DFT results

r2SCAN+U run on MnO(SO4) [C2/c, monoclinic] finished: mean Bader charge (Mn) = 2.09 e, mean Bader charge (S) = 4.10 e, mean Bader charge (O) = -1.24 e
r²SCAN run on Sc3Pd12Zn [P4/mmm, tetragonal] finished: mean Bader charge (Sc) = 1.66 e, mean Bader charge (Pd) = -0.46 e, mean Bader charge (Zn) = 0.55 e
r²SCAN run on YPd15Sn4 [P4/mmm, tetragonal] finished: mean Bader charge (Y) = 1.73 e, mean Bader charge (Pd) = -0.35 e, mean Bader charge (Sn) = 0.87 e
r²SCAN run on Sr3PtGa10O20 [C2/m] finished: mean Bader charge (Sr) = 1.68 e, mean Bader charge (Pt) = 1.61 e, mean Bader charge (Ga) = 1.95 e, mean Bader charge (O) = -1.31 e
r2SCAN+rVV10 run on Cs2RbTl3Br6 [C2/m] finished: mean Bader charge (Cs) = 0.83 e, mean Bader charge (Rb) = 0.84 e, mean Bader charge (Tl) = 0.68 e, mean Bader charge (Br) = -0.75 e
r²SCAN run on V2NiAu [P4/mmm, tetragonal] finished: mean Bader charge (V) = 0.87 e, mean Bader charge (Ni) = -0.40 e, mean Bader charge (Au) = -1.33 e
r²SCAN run on ErAl2Ge2 [P-3m1, trigonal] finished: mean Bader charge (Er) = 1.57 e, mean Bader charge (Al) = 1.73 e, mean Bader charge (Ge) = -2.51 e
r²SCAN run on Fr3CrH6 [Fm-3m, cubic] finished: mean Bader charge (Fr) = 0.80 e, mean Bader charge (Cr) = 1.26 e, mean Bader charge (H) = -0.61 e
r²SCAN run on Cu5Si2 [Cmcm, orthorhombic] finished: mean Bader charge (Cu) = -0.04 e, mean Bader charge (Si) = 0.11 e
r2SCAN+rVV10 run on ordered ZrI1.5Br1.5 [P-62m, hexagonal] finished: mean Bader charge (Zr) = 1.77 e, mean Bader charge (I) = -0.57 e, mean Bader charge (Br) = -0.61 e
r2SCAN+rVV10 run on RbRuHCl6 [P-1, triclinic] finished: mean Bader charge (Rb) = 0.89 e, mean Bader charge (Ru) = 1.42 e, mean Bader charge (H) = 0.42 e, mean Bader charge (Cl) = -0.45 e
r2SCAN+rVV10 run on Se2Cl2 (diselenium dichloride) [P21/c, monoclinic] finished: mean Bader charge (Se) = 0.36 e, mean Bader charge (Cl) = -0.36 e
r2SCAN+U+rVV10 run on Tl2CrBr4 [I4/mmm] finished: mean Bader charge (Tl) = 0.73 e, mean Bader charge (Cr) = 1.25 e, mean Bader charge (Br) = -0.68 e
r2SCAN+rVV10 run on C18H12Br5Fe2N6S6 [R3, rhombohedral] finished: mean Bader charge (Fe) = 1.32 e, mean Bader charge (C) = 0.20 e, mean Bader charge (N) = -1.27 e, mean Bader charge (H) = 0.17 e, mean Bader charge (S) = 0.39 e, mean Bader charge (Br) = -0.59 e
r²SCAN run on CoPd5Cu6 [Immm] finished: mean Bader charge (Co) = 0.33 e, mean Bader charge (Pd) = -0.30 e, mean Bader charge (Cu) = 0.19 e
r²SCAN run on La12Ru6Sn [Im-3] finished: mean Bader charge (La) = 0.93 e, mean Bader charge (Ru) = -1.48 e, mean Bader charge (Sn) = -1.72 e